Simulation summary

With PBEsol, we obtain for a (101)-oriented film of Fe₈N (iron nitride) (roughly 8 Å in thickness, outermost Fe sites occupied by Al) a density of states within about 0.2 eV of the Fermi level of 0.794 states/eV per atom, a spin polarisation near the Fermi level of -6.07 % and a largest spin moment on one atom of 2.830 μB. Calculations on the In_{Al} defect in rhombohedral lanthanum aluminium oxide (substitution level 1/8) with r2SCAN yield a lattice constant a of 5.443 Å, a lattice constant c of 13.25 Å, a mean distance from the doped site to its 6 nearest neighbours of 2.086 Å and a change in volume per atom of 3.869 %.